DFT results

| formula | symmetry | system | theory | remark | result |
|---|---|---|---|---|---|
| TiTa6W | No. 200 | Zr_{W} center, 1 in every 4 substituted | r2SCAN | - | mean density of states in a window of roughly ±0.4 eV centred on EF 0.931 states/eV per atom |
| Ag7Al3 | Pm | Cd substituting for Ag (site 3 of 7), 1 in 28 | r2SCAN+SOC | - | mean density of states in a window of roughly ±0.4 eV centred on EF 0.236 states/eV per atom |
| CuNi5Te8 | No. 119 | - | HISS | - | mean density of states in a window of roughly ±0.4 eV centred on EF 0.440 states/eV per atom |
| CrTiWN3 | No. 156 | Cr_{W}⁰ center, 24 atoms per supercell | r2SCAN | doubtful: the cells may be in different spin or electronic states, so their differences needn't come from the stated change | mean density of states in a window of roughly ±0.4 eV centred on EF 0.389 states/eV per atom; total magnetic moment per cell 3.92 μB |
| TaAu2 | No. 65 | - | r2SCAN+SOC | - | mean density of states in a window of roughly ±0.4 eV centred on EF 0.338 states/eV per atom |
| HfZrGe2As2 | No. 99 | V_{Hf}⁰ center, 24 atoms per supercell | TASK | - | mean density of states in a window of roughly ±0.4 eV centred on EF 0.418 states/eV per atom |
| Sr2IrGe | No. 38 | V_{Sr}⁰ center (next to 4 Ge and 3 Ir), 32 atoms per supercell | PBEsol | - | mean density of states in a window of roughly ±0.4 eV centred on EF 0.570 states/eV per atom |
| Ru6ZnSi5 | No. 12 | Zn_{Si}⁰ center (site 2 of 3), 24 atoms per supercell | r2SCAN | - | mean density of states in a window of roughly ±0.4 eV centred on EF 0.433 states/eV per atom |
| Ba2Au3Zn4Ge | No. 115 | - | LAK | - | mean density of states in a window of roughly ±0.4 eV centred on EF 0.415 states/eV per atom |
| Y2TaPd9 | No. 123 | - | WC | - | mean density of states in a window of roughly ±0.4 eV centred on EF 0.200 states/eV per atom |
| IrAu8 | No. 139 | - | PBEsol | - | mean density of states in a window of roughly ±0.4 eV centred on EF 0.552 states/eV per atom; polycrystalline shear modulus in the Voigt-Reuss-Hill approximation 25.53 GPa; aggregate Young's modulus Y (VRH) 73.33 GPa; C11 236.4 GPa; C12 156.4 GPa; C13 182.1 GPa |
| Y6NiIn2 | No. 189 | Zr_{Y} center (14-fold site), 1 in every 18 substituted | r2SCAN | - | mean density of states in a window of roughly ±0.4 eV centred on EF 1.187 states/eV per atom |
| Hf3Co2Au3 | No. 189 | - | r2SCAN+rVV10 | - | mean density of states in a window of roughly ±0.4 eV centred on EF 0.597 states/eV per atom |
| BaCu2Al3 | No. 63 | - | PBEsol | - | mean density of states in a window of roughly ±0.4 eV centred on EF 0.290 states/eV per atom |
| TaNb2SiC4 | No. 156 | C_{i}⁰ center, 32 atoms per supercell | PBEsol | - | mean density of states in a window of roughly ±0.4 eV centred on EF 0.351 states/eV per atom |
| Ta2W3TiC6 | No. 99 | vanadium at the Ta position (site 2 of 2), 1 in every 8 substituted | PBEsol | - | mean density of states in a window of roughly ±0.4 eV centred on EF 0.411 states/eV per atom |